Calculated properties

| Compound | Space group | Theory | Result |
|---|---|---|---|
| Rh2CuSi | P4/mmm | r²SCAN | interband imaginary permittivity ε″ at 3 eV 14; interband imaginary permittivity ε″ at 5 eV 5.5 |
| Ti5Mo | P-1 | r²SCAN | Ti 3d contribution to N(E_F) in states per eV per Ti atom 1.03; Mo 4d contribution to N(E_F) in states per eV per Mo atom 0.51 |